We ran ωB97X-D3(BJ) on gaseous SnCl2(py)⁺ (doublet, cation of: dichloro(pyridine)tin) and found that its Sn(center)–Cl(ligand) distance is 2.286 angstrom, its Sn–N distance is 2.178 angstrom, its chlorine–tin–chlorine angle is 114 ° and its angle subtended at Sn by Cl and N is 100 °.
We ran r²SCAN+rVV10//rev-vdW-DF2 on SiF3CH3* decomposition to SiF2CH3* + F* on the Si termination of C49-TiSi2(021) in the a < c < b cell setting (remark: not checked against measurements) and found that its reaction energy with each species adsorbed separately is -0.37 eV.
We ran r²SCAN+rVV10 on 2H-WSe2 (space group P63/mmc) with Ta replacing 4.17% of the W atoms (6.7×10²⁰ cm⁻³) (periodically doped layered bulk, dopants neutral, r2SCAN+rVV10 cell kept as before doping) (remark: not checked against measurements; rough, as the carriers share unlike valleys) and found that its ⟨Δa/a⟩ expected on full cell relaxation is -0.011 %, its c-axis strain ε_c for an unconstrained cell is -0.596 %, its fractional change in lattice spacing normal to c if the supercell were relaxed is 0.281 %, its doping-induced linear strain coefficient β (ε = βN) is -0.17 Å³ and its calculated strain-only band gap change ΔE_g on doping is -0.031 eV.
When a Zr-on-Al substitution (Zr_Al) in ordered Sc0.125Al0.875N in Cm (chemically ordered alloy, 2a site, 4 N neighbors, mean bond length 1.91 Å) is calculated with DD-RSH-CAM (remark: this method missed its lab check), the maximum stable charge state, q_max is 1 e and the lowest value of q among the stable charge states is -1 e.
We ran rev-vdW-DF2 on the Al(CH3)2* fragmentation step giving Al(CH3)* + CH3* on an IrAl(110) slab with an Al/Ir mixed termination and found that its transition-state Al–C bond length for the bond being broken is 3.54 angstrom, its absolute value of the transition-state imaginary frequency, frozen slab is 173 cm^-1, its transition-state net Bader charge of the adsorbate is 0.85 e and its zero-point vibrational energy correction to the forward reaction barrier is -0.07 eV.
When CaPd2Si2 in I4/mmm (r2SCAN structure) is calculated with r²SCAN+SOC, the ρλ along the a axis at constant λ is 10.9 ×10⁻¹⁶ Ω m², the resistivity–mean free path product for transport along c, constant-λ approximation is 11.8 ×10⁻¹⁶ Ω m² and the ρλ product (constant mean free path, from the direction-averaged conductivity) is 11.2 ×10⁻¹⁶ Ω m².
We ran RPBE ΔSCF on r²SCAN+rVV10 geometries on a Si atom (in H4NSi3; bonded to H and N, and to 2 Ru and 2 Al of the surface) of reacted trisilylamine (split into H4NSi3 (on Al and Ru) and 5 × H (on Ru)) on bare RuAl(110) surface (θ = 1.00 nm⁻²) (remark: not checked against measurements; other products may be lower) and found that its Si 2p3/2 core-electron binding energy shift (ΔCEBE) relative to Si attached to 3 H and N in an isolated SiH3(NSi2H6) molecule, once the adsorbate-free surface's work function is added is -3.00 eV.
We ran optB88-vdW//rev-vdW-DF2 on SiCH2CHCH2 adsorbed on Si-terminated PtSi(011) (axes b < a < c) (remark: the same calculation in rev-vdW-DF2 missed its lab check) and found that its formation energy (gas-phase references: CH4, SiH4, H2) is 1.69 eV.
When a pair made of a B substitutional and the Fe interstitial (B_Si–Fe_i) in diamond cubic elemental silicon in Fd-3m (charge 0, spin 3/2, about C3v symmetry, nucleus: Si with 1 B at 2.13 Å, 3 Si at 2.37 to 2.47 Å and 1 Fe at 2.56 Å, 2.56 Å from the atom with the most spin, mean of 3 alike) is calculated with HSE06 hybrid DFT (remark: the isotropic part lacks core polarization), the smallest-magnitude principal value of the ²⁹Si hyperfine tensor is -2.03 MHz, the intermediate-magnitude principal value of the ²⁹Si hyperfine tensor is -2.22 MHz and the largest-magnitude principal value of the ²⁹Si hyperfine tensor is -5.64 MHz.
When polar orthorhombic (Pca21) HfO2 with Sc on 6.25% of the cation sites and compensating vacancies on 1.56% of the O sites ((111) film at +2% biaxial strain, one quasi-random Hf30Sc2O63 cell, single domain, axis 1 the long one and 3 along the polarization as counted from fluorite) is calculated with r²SCAN+rVV10 (remark: not checked against measurements), the elastic tensor component C11 is 318 GPa, the elastic tensor component C22 is 387 GPa, the elastic tensor component C33 is 391 GPa, the elastic tensor component C23 is 118 GPa, the elastic tensor component C13 is 84 GPa and the elastic tensor component C12 is 115 GPa.
We ran r2SCAN meta-GGA on wurtzite GaN doped with 37.5% Sc on the cation sites (stress-free, one Ga30Sc18N48 SQS, homogeneous ferroelectric reversal along the path through the layered-hexagonal nonpolar reference) and found that its ferroelectric polarization P_s along c, half of the total reversal 2P_s is 114.5 μC/cm2.
We ran B2GP-PLYP-D3(BJ)//ωB97X-D3(BJ) on the gas-phase dissociative electron attachment e⁻ + SnF4(py) → SnF4⁻ + pyridine (py: pyridine) (remark: not checked against measurements) and found that its 0 K thermochemical threshold energy is -1.11 eV.